First-principles data

| crystal | space group | system | functional | distance between the Si-C neighbours that the load stretches most (at 17.5% shear strain) [Å] | distance between the Si-C neighbours that the load stretches most (at 21% shear strain) [Å] | distance between the Si-C neighbours that the load stretches most (at 24.5% shear strain) [Å] | distance between the Si-C neighbours that the load stretches most (at 28% shear strain) [Å] | distance between the Si-C neighbours that the load stretches most (at 29.8% shear strain) [Å] | distance between the Si-C neighbours that the load stretches most (at 31.5% shear strain) [Å] |
|---|---|---|---|---|---|---|---|---|---|
| SiC | #186 | 4H polytype, in shear on (11-22) along [11-2-3], other stresses relaxed | r²SCAN | 1.995 | 2.031 | 2.073 | 2.120 | 2.149 | 2.178 |